First-principles data

Compound  Case  Method  Remark  E_ads for reactive adsorption from the gas phase (negative if exothermic) [eV]
F2 on the fluorinated anatase TiO2(101) surface, terminal F 5.2 nm⁻², bridging F 5.2 nm⁻²  coverage 0.86 per nm², reacted: split into 2 × F (on Ti), 1 F-F bond opened  rev-vdW-DF2//r²SCAN+rVV10  not checked against measurements; other products may be lower  -0.15
ZnEt2 adsorbed on bare β-Si3N4(10-10)  coverage 0.76 per nm², reacted: split into ZnC2H5 (on N) and C2H5 (on Si), 1 Zn-C bond opened  r²SCAN+rVV10  not checked against measurements; other products may be lower  -5.16
AlMe2(OiPr) adsorbed on Ge(100)-(2×1), with one Cl on each dimer atom  coverage 0.78 per nm², reacted: AlC5H13OCl (with Cl from the surface, on Ge)  r²SCAN+rVV10  not checked against measurements; counts from the monomer, though the vapour can be largely dimers; other products may be lower  -1.00
CF2 on alpha-cristobalite SiO2(101) bearing 4.9 surface Si-H bonds per nm²  coverage 0.61 per nm², reacted: CHF2 (with H from the surface, on Si)  RPBE-D3//r²SCAN+rVV10  not checked against measurements; other products may be lower  -2.42
SiMeCl3 adsorbed on bare monoclinic ZrO2(-111)  coverage 0.75 per nm², reacted: split into SiCH3Cl2 (on O and Zr) and Cl (on Zr), 1 Si-Cl bond opened  rev-vdW-DF2//r²SCAN+rVV10  not checked against measurements; other products may be lower  -2.53
BCl3 adsorbed on the clean adatom–rest-atom reconstructed Si(111)-(2×2) surface  coverage 0.65 per nm², reacted: split into BCl2 (on Si) and Cl (on Si), 1 B-Cl bond opened  ωB97M-V//r²SCAN+rVV10  the same calculation in r2SCAN+rVV10 missed its lab check; other products may be lower  -2.18
BF3 adsorbed on the clean AlN(10-10) surface  coverage 1.08 per nm², reacted: split into BF2 (on Al and N) and F (on Al), 1 B-F bond opened  rev-vdW-DF2//r²SCAN+rVV10  not checked against measurements; other products may be lower  -3.27
XeF2 adsorbed on θ-TaN(0001), with a full layer of NH in the places of the next N  coverage 1.12 per nm², reacted: split into Xe (unbound) and 2 × HF (with H from the surface, unbound), 2 Xe-F bonds opened  rev-vdW-DF2  not checked against measurements; an idealized termination  -3.47
ClF3 on the (111) face of fluorinated bixbyite In2O3 with 3.4 bridging F/nm²  coverage 0.56 per nm², reacted: split into FCl (on O) and 2 × F (on In), 2 Cl-F bonds opened  RPBE-D3//r²SCAN+rVV10  not checked against measurements; other products may be lower  -2.18
acetic acid on clean Nb(110)  coverage 0.81 per nm², reacted: split into C2H3O (on Nb) and OH (on Nb), 1 C-O bond opened  r²SCAN+rVV10  this method missed its lab check; other products may be lower  -4.52
RuO4 adsorbed on the clean Si-Co-Si-terminated CoSi2(111) surface  coverage 0.91 per nm², reacted: split into RuO3 (on Co and Si) and O (on Co and Si), 1 Ru-O bond opened  r²SCAN+rVV10  not checked against measurements; other products may be lower  -8.26
SiH2I2 adsorbed on bare GaN(10-10)  coverage 1.01 per nm², reacted: split into SiH2I (on Ga and N) and I (on Ga), 1 I-Si bond opened  ωB97M-V//r²SCAN+rVV10  not checked against measurements; other products may be lower  -3.75